Calculated properties

| Crystal | Space group | Case | Method | Remark | Surface energy [J/m^2] |
|---|---|---|---|---|---|
| AgZnPO4 | I-4 | (100) surface, 5.1 Å film | SevenNet-0 (machine-learned potential) | - | 0.46 |
| TaRuAu | #107 | (110) face, 9.3 Å thick layer | N12 | - | 2.10 |
| Rh2ZnIn2 | #127 | (100) face, 13.0 Å thick layer | vdW-DF3-opt1 | doubtful: it includes the strain energy of another functional's geometry | 1.85 |
| Ba2IrPdIn4 | #38 | (010) face, 6.8 Å thick layer | r2SCAN meta-GGA | - | 0.84 |
| K2AgAuTe2 | #187 | (11-20) face, 7.0 Å thick layer | r2SCAN meta-GGA | - | 0.32 |
| Ti5WZn2 | I4/mmm | (100) surface, 4.5 Å film | BEEF-vdW | doubtful: it includes the strain energy of another functional's geometry | 1.91 |
| ordered Hg0.25Zn0.75S | #156 | (11-20) face, 7.7 Å thick layer | HSE06 hybrid DFT | - | 0.31 |
| Ag2PdSn | #187 | (11-20) face, 6.0 Å thick layer | r2SCAN meta-GGA | - | 0.67 |
| Co4Pt5Ni | #123 | (110) face, 7.5 Å thick layer | AM05 | doubtful: it includes the strain energy of another functional's geometry | 2.73 |
| SrPd2Si2 | #139 | (100) face, 8.5 Å thick layer | SevenNet-l3i5 (machine-learned potential) | - | 0.79 |
| MgPd8 | I4/mmm | (100) surface, 8.2 Å film | DFT (PBEsol) | - | 2.02 |
| Au2Cu8Si | #12 | (100) face, 6.3 Å thick layer | r2SCAN meta-GGA | - | 1.48 |
| Zr6N2O | #58 | (001) face, 9.7 Å thick layer | HISS | doubtful: it includes the strain energy of another functional's geometry | 2.37 |
| BaCu4P2 | #166 | (10-11) face, 6.9 Å thick layer | DFT-LDA | doubtful: it includes the strain energy of another functional's geometry | 0.98 |
| ScHfCu | #107 | (110) face, 6.7 Å thick layer | r2SCAN meta-GGA | - | 1.48 |
| ordered Mg0.5Zn0.5Sc | #99 | (110) face, 6.6 Å thick layer | HSE06 hybrid DFT | doubtful: it includes the strain energy of another functional's geometry | 1.08 |